Computed values

At the DFT (r2SCAN) level, ordered Ta0.5Nb0.5O2 (C2/m, No. 12) shows a r²SCAN adhesion energy per unit area on silver (111) of 0.21 J m-2, an interfacial energy with Ag(111) (r2SCAN) of 1.63 J m-2 and a wetting ratio W_ad/2γ with Ag(111) (r²SCAN) of 0.12.
According to DFT (r2SCAN), LiGeS2 (P-1, No. 2) has a r²SCAN adhesion energy per unit area on silver (111) of 0.28 J m-2, an interfacial energy with Ag(111) (r2SCAN) of 0.84 J m-2 and a wetting ratio W_ad/2γ with Ag(111) (r²SCAN) of 0.15.
According to DFT (r2SCAN), wolframite indium tantalate has a r²SCAN adhesion energy per unit area on silver (111) of 0.61 J m-2, an interfacial energy with Ag(111) (r2SCAN) of 1.26 J m-2 and a wetting ratio W_ad/2γ with Ag(111) (r²SCAN) of 0.34.
At the DFT (r2SCAN) level, In3AuO6 (P-1, No. 2) shows a r²SCAN adhesion energy per unit area on silver (111) of 0.71 J m-2, an interfacial energy with Ag(111) (r2SCAN) of 0.97 J m-2 and a wetting ratio W_ad/2γ with Ag(111) (r²SCAN) of 0.39.